DFT results

formula  symmetry  case  functional  remark  result
hcp Fe  P6_3/mmc, #194  substitutional Pt impurity, 1 in 36  r2SCAN  -  density of states within about 0.4 eV of the Fermi level 0.924 states/eV per atom; spin polarisation near the Fermi level -71.06 %; net spin moment of the cell 96.57 μB; largest spin moment on one atom 2.906 μB
Ta5Ru6Pt  Immm, #71  (001) facet, 19.0 Å film  r2SCAN+SOC  -  density of states within about 0.2 eV of the Fermi level 0.560 states/eV per atom
HfBiTe  R-3m  sheet, 1 layer  optB88-vdW  -  work function 4.83 eV
Zr2Pd2InSb  I-42d  Cu substituting for Pd, 1 in 8  BEEF-vdW  doubtful: it includes the strain energy of another functional's geometry  substitution energy 1.46 eV